We ran PBE+U on Na4Li2VO5 (space group Cmcm) and found that its maximum local spin moment is 1.010 Bohr magnetons.